Calculated properties

ordered Ge₀.₅Si₀.₅O₂ (P6₃) by DFT (PBE) (remark: without LO-TO splitting) -> highest-frequency Γ mode without LO–TO splitting 1154 cm⁻¹
TiHfLaKO₆ (F4̄3m) by r2SCAN meta-GGA -> theoretical minimum direct band gap 2.859 eV
MnCsCl₃ (R3̄m), +3% strain along [11̄00], no Poisson relaxation by PET-OMat-S (machine-learned potential) (remark: not the ground state) -> strain energy per atom 2.350 meV atom⁻¹, uniaxial stress (tension positive) 0.828 GPa
Li2AuSb (F-43m) by DFT-LDA -> density of states N(E) averaged over approximately E_F ± 0.2 eV 0.073 states/eV per atom
ordered PtGe₀.₂₅Si₀.₇₅ (R3m) by r2SCAN meta-GGA -> V/N 15.2 Å^3/atom
Sb₂O₂Te (R3m) by DFT (PBEsol) (remark: doubtful: it includes the strain energy of another functional's geometry) -> formation energy per atom -0.54 eV/atom
NiCu3 (Cmmm) by DFT (PBE) -> density of states N(E) averaged over approximately E_F ± 0.2 eV 0.507 states/eV per atom, mean Fermi speed 4.871 10⁵ m/s
Pb2STe (Pmm2), -3% biaxial strain in the (100) plane by r2SCAN meta-GGA -> V/N 30.8 Å^3/atom
GaMnSe₂I (P2/m), keeping the MnGaSe₂Br lattice by MS2 -> density of states N(E) averaged over approximately E_F ± 0.2 eV 0.142 states/eV per atom, spin polarization ratio near the Fermi energy 21.57 %, largest local magnetic moment (spin contribution) 4.343 Bohr magnetons
SnHfSi₂O₈ (Pmmm) by TASK -> hole effective mass m_h* harmonically averaged over directions 1.729 m_e
Ga₇Ir₃Gd (R3̄c) by PBE+U -> V/N 17.5 Å^3/atom
InAlMgO4 (R3m) by SevenNet-0 (machine-learned potential) -> V/N 11.5 Å^3/atom
Lu₂YLaO₆ (Pm), uniaxial strain ∥ [100]: -1% by r2SCAN meta-GGA -> strain energy per atom 0.668 meV atom⁻¹, uniaxial stress (tension positive) -1.272 GPa
Ge4SSe3 (P-1) by rev-vdW-DF2 -> formation energy per atom -0.29 eV/atom
hcp Mg (P63/mmc), -1% biaxial strain in the (0001) plane by PET-OMAD-S (machine-learned potential) -> strain energy per atom 1.112 meV atom⁻¹, mean in-plane stress σ_∥ (positive = tensile) -0.814 GPa
rutile NiF₂ (P4₂/mnm) by PET-OMat-S (machine-learned potential) (remark: not the ground state) -> lowest Γ-point phonon frequency excluding acoustic modes (imaginary reported as negative) 88.49 cm⁻¹